{"formula": "HfZrN2", "sg": "P4/mmm, #123", "case": "(110) facet, 9.1 Å slab", "xc": "GGA-PBEsol", "remark": "doubtful: it includes the strain energy of another functional's geometry", "E_surf [J/m^2]": 1.75}
{"formula": "MgHgZnS3", "sg": "P3m1", "case": "(11-20) surface, 4.0 Å film", "xc": "GGA-PBE", "E_surf [J/m^2]": 0.34}
{"formula": "WSiC2", "sg": "P3m1", "case": "(11-20) surface, 9.3 Å film", "xc": "PET-OMat-S (machine-learned potential)", "E_surf [J/m^2]": 1.82}
{"formula": "Mo", "case": "(110) facet, 17.6 Å slab", "xc": "PET-OMat-S (machine-learned potential)", "E_surf [J/m^2]": 2.78, "lab value": "Mo (bcc, Im-3m): mean surface energy 2.2 J/m²"}
{"formula": "NbAsP", "sg": "C2/m, #12", "case": "(100) facet, 7.9 Å slab", "xc": "PET-OMAD-S (machine-learned potential)", "E_surf [J/m^2]": 2.20}
{"formula": "Li2HOI", "sg": "Pnma, #62", "case": "(001) facet, 13.0 Å slab", "xc": "GGA-PBEsol", "E_surf [J/m^2]": 0.22}
{"formula": "TaWSi4", "sg": "Cmmm, #65", "case": "(010) facet, 12.0 Å slab", "xc": "GGA-PBE", "remark": "doubtful: it includes the strain energy of another functional's geometry", "E_surf [J/m^2]": 2.26}
{"formula": "ZrTi2", "sg": "P-6m2, #187", "case": "(11-20) facet, 7.0 Å slab", "xc": "LDA", "remark": "doubtful: it includes the strain energy of another functional's geometry", "E_surf [J/m^2]": 2.13}